Simulation summary

According to r2SCAN meta-GGA, a neutral S vacancy defect in K2S3Ti (No. 15) has a neutral vacancy formation energy E_f for the highest-electronegativity element of 2.60 eV and a change in net spin moment caused by a single vacancy of 0.00 μB.